With r2SCAN meta-GGA, we obtain for Mg3ScNi4 [No. 123] a lattice constant a of 3.099 Å and a lattice constant c of 11.85 Å. With HSE06 hybrid DFT, we obtain for a gallium dopant on an indium site (Ga_In) in NaMg2InSe4 [No. 121] (1/5 substitution) a lattice constant a of 6.245 Å, a lattice constant c of 11.51 Å, a mean distance from the doped site to its 4 nearest neighbours of 2.423 Å and a change in volume per atom of -1.221 %. Calculations on a manganese dopant on a bismuth site (Mn_Bi) in trirutile-type MgBi2O6 (1/8 substitution) with r2SCAN meta-GGA yield a lattice constant a of 4.806 Å, a lattice constant c of 9.632 Å, a mean distance from the doped site to its 6 nearest neighbours of 1.918 Å and a change in volume per atom of -2.835 %. With r2SCAN meta-GGA, we obtain for Ag2HgSnSSe3 [No. 8] a lattice constant a of 8.376 Å, a lattice constant b of 8.494 Å and a lattice constant c of 7.410 Å. Calculations on W5Cr [No. 12] with r2SCAN meta-GGA yield a lattice constant a of 9.865 Å, a lattice constant b of 3.130 Å, a lattice constant c of 6.254 Å, a density of 17.59 g/cm³, a mean distance to the nearest neighbour of 2.683 Å and a β of the conventional cell of 108.3 °. With r2SCAN meta-GGA, we obtain for a zinc dopant on a sodium site (Zn_Na) in KNaOsCl6 [No. 149] (1/6 substitution) a lattice constant a of 6.673 Å, a lattice constant c of 6.644 Å, a mean distance from the doped site to its 6 nearest neighbours of 2.472 Å and a change in volume per atom of -1.488 %. When GaSe (P-6m2) is measured, a = 3.755, c = 15.946 Å (ε (2H)). With r²SCAN+D3(BJ), we obtain for epsilon-GaSe a lattice constant a of 3.754 Å and a lattice constant c of 16.07 Å. Calculations on a titanium dopant on a vanadium site (Ti_V) (site 4 of 7) in V15W [No. 65] (6.67% Ti doping) with r2SCAN meta-GGA yield a lattice constant a of 6.016 Å, a lattice constant b of 8.587 Å, a lattice constant c of 8.449 Å, a mean distance from the doped site to its 8 nearest neighbours of 2.638 Å and a change in volume per atom of 1.615 %.